polar o-ZrO2 with 6.25% of the cations replaced by Ti, clamped to the polar phase's (001) plane at -2% biaxial strain, in its own lowest orientation, one quasi-random Zr30Ti2O64 cell
functional: PBEsol
remark: not checked against measurements
minimum pseudocubic lattice parameter: 4.929 Å
middle pseudocubic lattice parameter: 5.144 Å
length of the longest pseudocubic cell edge: 5.265 Å

Lu/Nb co-substituted ZrO2 (monoclinic, P21/c) with cation fractions of 6.25% and 6.25%, respectively, stress-free, one quasi-random Zr28Lu2Nb2O64 cell
functional: r2SCAN
remark: not checked against measurements
minimum pseudocubic lattice parameter: 5.151 Å
middle pseudocubic lattice parameter: 5.224 Å
length of the longest pseudocubic cell edge: 5.330 Å

Sr/Ta co-substituted ZrO2 (monoclinic, P21/c) with cation fractions of 3.12% and 6.25%, respectively, stress-free, one quasi-random Zr29Ta2SrO64 cell
functional: LDA
remark: not checked against measurements
minimum pseudocubic lattice parameter: 5.088 Å
middle pseudocubic lattice parameter: 5.188 Å
length of the longest pseudocubic cell edge: 5.235 Å

Be-doped monoclinic HfO2 (P21/c) with Be on 3.12% of cation sites and charge-compensating vacancies on 1.56% of O sites, clamped to the polar phase's (001) plane at 0% biaxial strain, in its own lowest orientation, one quasi-random Hf31BeO63 cell
functional: r2SCAN
remark: not checked against measurements
minimum pseudocubic lattice parameter: 5.045 Å
middle pseudocubic lattice parameter: 5.248 Å
length of the longest pseudocubic cell edge: 5.271 Å

Ca-substituted Pbca ZrO2 (antipolar orthorhombic), Ca/(all cations) = 3.12%, compensating O vacancy site fraction = 1.56%, clamped to the polar phase's (001) plane at +2% biaxial strain, in its own lowest orientation, one quasi-random Zr31CaO63 cell
functional: r2SCAN+rVV10
remark: not checked against measurements
minimum pseudocubic lattice parameter: 4.963 Å
middle pseudocubic lattice parameter: 5.166 Å
length of the longest pseudocubic cell edge: 5.378 Å

tetragonal (P42/nmc) Hf0.5Zr0.5O2 with Gd on 6.25% of the cation sites, Ge on 3.12% of the cation sites and compensating vacancies on 1.56% of the O sites, stress-free, one quasi-random Zr15Hf14Gd2GeO63 cell
functional: PBEsol
remark: not checked against measurements
minimum pseudocubic lattice parameter: 5.082 Å
middle pseudocubic lattice parameter: 5.083 Å
length of the longest pseudocubic cell edge: 5.148 Å

tetragonal (P42/nmc) phase of HfO2 doped with Mg on 3.12% of cation sites, with 1.56% of the O sites vacant for charge compensation, stress-free, one quasi-random Hf31MgO63 cell
functional: LDA
remark: not checked against measurements
minimum pseudocubic lattice parameter: 5.003 Å
middle pseudocubic lattice parameter: 5.004 Å
length of the longest pseudocubic cell edge: 5.088 Å

polar o-HfO2 with 6.25% of the cations replaced by Si, clamped to the polar phase's (111) plane at +2% biaxial strain, in its own lowest orientation, one quasi-random Hf30Si2O64 cell
functional: r2SCAN+rVV10
remark: not checked against measurements; the best-oriented polar phase is strongly distorted
minimum pseudocubic lattice parameter: 5.029 Å
middle pseudocubic lattice parameter: 5.035 Å
length of the longest pseudocubic cell edge: 5.316 Å

Lu/Ta co-substituted Hf0.5Zr0.5O2 (monoclinic, P21/c) with cation fractions of 6.25% and 6.25%, respectively, stress-free, one quasi-random Hf14Zr14Lu2Ta2O64 cell
functional: PBEsol
remark: not checked against measurements
minimum pseudocubic lattice parameter: 5.115 Å
middle pseudocubic lattice parameter: 5.194 Å
length of the longest pseudocubic cell edge: 5.284 Å

Ca-substituted Pbca HfO2 (antipolar orthorhombic), Ca/(all cations) = 3.12%, compensating O vacancy site fraction = 1.56%, clamped to the polar phase's (001) plane at -2% biaxial strain, in its own lowest orientation, one quasi-random Hf31CaO63 cell
functional: PBEsol
remark: not checked against measurements
minimum pseudocubic lattice parameter: 4.921 Å
middle pseudocubic lattice parameter: 5.128 Å
length of the longest pseudocubic cell edge: 5.235 Å

orthorhombic antipolar HfO2 (space group No. 61, Pbca) containing cerium on 9.38% of its cation sites, stress-free, one quasi-random Hf29Ce3O64 cell
functional: r2SCAN
minimum pseudocubic lattice parameter: 5.053 Å
middle pseudocubic lattice parameter: 5.107 Å
length of the longest pseudocubic cell edge: 5.257 Å

Co-doped monoclinic HfO2 (P21/c) with Co on 3.12% of cation sites and charge-compensating vacancies on 1.56% of O sites, stress-free, one quasi-random Hf31CoO63 cell
functional: HSE06
remark: not checked against measurements
minimum pseudocubic lattice parameter: 5.131 Å
middle pseudocubic lattice parameter: 5.167 Å
length of the longest pseudocubic cell edge: 5.301 Å

monoclinic (P21/c) Hf0.5Zr0.5O2 with Y on 6.25% of the cation sites, compensating vacancies on 1.56% of the O sites and uncompensated vacancies on 3.12% of the O sites, stress-free, one quasi-random Hf15Zr15Y2O61 cell
functional: HSE06
remark: not checked against measurements; only r2SCAN+rVV10 found the lowest electronic state
minimum pseudocubic lattice parameter: 5.163 Å
middle pseudocubic lattice parameter: 5.191 Å
length of the longest pseudocubic cell edge: 5.325 Å

In/Ta co-substituted HfO2 (monoclinic, P21/c) with cation fractions of 3.12% and 3.12%, respectively, stress-free, one quasi-random Hf30InTaO64 cell
functional: r2SCAN+rVV10
remark: not checked against measurements
minimum pseudocubic lattice parameter: 5.089 Å
middle pseudocubic lattice parameter: 5.182 Å
length of the longest pseudocubic cell edge: 5.259 Å

Yb-substituted Pbca HfO2 (antipolar orthorhombic), Yb/(all cations) = 12.5%, compensating O vacancy site fraction = 3.12%, stress-free, one quasi-random Hf28Yb4O62 cell
functional: PBEsol
remark: not checked against measurements
minimum pseudocubic lattice parameter: 5.031 Å
middle pseudocubic lattice parameter: 5.097 Å
length of the longest pseudocubic cell edge: 5.232 Å

noncentrosymmetric orthorhombic Pca2₁ polymorph of HfO2, clamped to the polar phase's (001) plane at -3% biaxial strain, in its own lowest orientation
functional: r2SCAN+rVV10
remark: not checked against measurements
minimum pseudocubic lattice parameter: 4.868 Å
middle pseudocubic lattice parameter: 5.074 Å
length of the longest pseudocubic cell edge: 5.284 Å

Ge-substituted Hf0.25Zr0.75O2 with the tetragonal P42/nmc structure and an Ge cation fraction of 6.25%, stress-free, one quasi-random Zr23Hf7Ge2O64 cell
functional: LDA
remark: not checked against measurements
minimum pseudocubic lattice parameter: 5.013 Å
middle pseudocubic lattice parameter: 5.029 Å
length of the longest pseudocubic cell edge: 5.099 Å

tetragonal (P42/nmc) Hf0.5Zr0.5O2 with La on 6.25% of the cation sites and compensating vacancies on 1.56% of the O sites, stress-free, one quasi-random Hf15Zr15La2O63 cell
functional: r2SCAN+rVV10
remark: not checked against measurements; the tetragonal cell is distorted, and is tetragonal only on average; the atoms moved further after the cell was relaxed, which leaves some stress
minimum pseudocubic lattice parameter: 5.114 Å
middle pseudocubic lattice parameter: 5.115 Å
length of the longest pseudocubic cell edge: 5.204 Å

Te-substituted ZrO2 with the tetragonal P42/nmc structure and an Te cation fraction of 12.5%, stress-free, one quasi-random Zr28Te4O64 cell
functional: LDA
remark: not checked against measurements
minimum pseudocubic lattice parameter: 5.072 Å
middle pseudocubic lattice parameter: 5.090 Å
length of the longest pseudocubic cell edge: 5.150 Å

tetragonal (P42/nmc) phase of Hf0.5Zr0.5O2 doped with Y on 6.25% of cation sites, with 1.56% of the O sites vacant for charge compensation, clamped to the polar phase's (001) plane at -2% biaxial strain, in its own lowest orientation, one quasi-random Hf15Zr15Y2O63 cell
functional: r2SCAN+rVV10
remark: not checked against measurements
minimum pseudocubic lattice parameter: 4.954 Å
middle pseudocubic lattice parameter: 5.130 Å
length of the longest pseudocubic cell edge: 5.157 Å

Pbca-phase ZrO2:Ta (Ta on 12.5% of cation sites) with compensating cation vacancies on 3.12% of cation sites, stress-free, one quasi-random Zr27Ta4O64 cell
functional: r2SCAN
remark: not checked against measurements
minimum pseudocubic lattice parameter: 5.017 Å
middle pseudocubic lattice parameter: 5.085 Å
length of the longest pseudocubic cell edge: 5.248 Å

P21/c Hf0.5Zr0.5O2, clamped to the polar phase's (011) plane at -3% biaxial strain, in its own lowest orientation, one quasi-random Hf16Zr16O64 cell
functional: PBEsol
remark: not checked against measurements
minimum pseudocubic lattice parameter: 5.085 Å
middle pseudocubic lattice parameter: 5.152 Å
length of the longest pseudocubic cell edge: 5.379 Å

La,F-codoped t-ZrO2 (P42/nmc) with 6.25% La on the cation sublattice and 3.12% F on the anion sublattice, stress-free, one quasi-random Zr30La2O62F2 cell
functional: r2SCAN
remark: not checked against measurements
minimum pseudocubic lattice parameter: 5.132 Å
middle pseudocubic lattice parameter: 5.148 Å
length of the longest pseudocubic cell edge: 5.262 Å

co-substituted antipolar Pbca-HfO2 with Gd at a cation fraction of 3.12% and F at an anion fraction of 1.56%, stress-free, one quasi-random Hf31GdO63F cell
functional: PBEsol
remark: not checked against measurements
minimum pseudocubic lattice parameter: 5.004 Å
middle pseudocubic lattice parameter: 5.061 Å
length of the longest pseudocubic cell edge: 5.228 Å